Computed values

Within r2SCAN+U, double perovskite La2NiRuO6 is found to have a density of 7.19 g/cm³ and an energy above competing phases of -20 meV/atom.
LiNbIrSn (space group F-43m) was studied in r2SCAN, where its density equals 10.62 g/cm³, its energy above competing phases equals 180 meV/atom, its cohesive energy equals 4.99 eV/atom and its states at Fermi level equals 0.52 per eV per atom.
Within r2SCAN, Ba2CrTaO6 (space group Fm-3m) is found to have a density of 7.67 g/cm³ and a cohesive energy of 6.38 eV/atom.
Measurements on Sb2Te3 (tetradymite, R-3m) find a density of 6.44 g/cm³. antimony telluride (Sb2Te3) (space group C2/c) was studied in r2SCAN+D4, where its density equals 6.58 g/cm³, its energy above competing phases equals 139 meV/atom and its states at Fermi level equals 0.27 per eV per atom.
KRh2Ge2 (space group I4/mmm) was studied in r2SCAN, where its density equals 6.42 g/cm³, its energy above competing phases equals 10 meV/atom, its cohesive energy equals 4.39 eV/atom and its states at Fermi level equals 0.36 per eV per atom.
Within r2SCAN+rVV10, cubic cesium germanium bromide is found to have a density of 4.46 g/cm³, an energy above competing phases of 8 meV/atom and a cohesive energy of 3.09 eV/atom.
TiPdGe (space group P-62m) was studied in r2SCAN, where its density equals 8.08 g/cm³, its energy above competing phases equals 30 meV/atom, its cohesive energy equals 4.93 eV/atom and its states at Fermi level equals 0.36 per eV per atom.
As3S6I (space group P1) was studied in r2SCAN+D4, where its density equals 3.16 g/cm³.
LiOs2P2 (space group I4/mmm) was studied in PBE, where its density equals 9.92 g/cm³, its energy above competing phases equals 55 meV/atom, its cohesive energy equals 5.48 eV/atom and its states at Fermi level equals 0.59 per eV per atom.
Within r2SCAN, LuMg3 (space group P-4m2) is found to have a density of 4.22 g/cm³, an energy above competing phases of 18 meV/atom, a cohesive energy of 2.39 eV/atom and a states at Fermi level of 0.69 per eV per atom.
Cs2AgCoF6 (space group I4/mmm) was studied in r2SCAN+U, where its density equals 5.35 g/cm³ and its energy above competing phases equals -26 meV/atom.
Fe5Ti3O12 (space group P1) was studied in r2SCAN+U, where its density equals 4.85 g/cm³ and its energy above competing phases equals 27 meV/atom.
Within PBE, RuPd2 (space group P-3m1) is found to have a density of 11.73 g/cm³, an energy above competing phases of 36 meV/atom, a cohesive energy of 4.69 eV/atom and a states at Fermi level of 1.87 per eV per atom.
Within r2SCAN+rVV10, β-silver orthovanadate is found to have a density of 6.11 g/cm³, an energy above competing phases of 46 meV/atom and a cohesive energy of 4.46 eV/atom.
KLaCoO4 (space group P4/nmm) was studied in r2SCAN+U, where its density equals 5.16 g/cm³, its energy above competing phases equals 65 meV/atom and its states at Fermi level equals 0.11 per eV per atom.
EuHfO3 (space group R-3c) was studied in PBE, where its density equals 9.06 g/cm³, its energy above competing phases equals 12 meV/atom and its cohesive energy equals 6.83 eV/atom.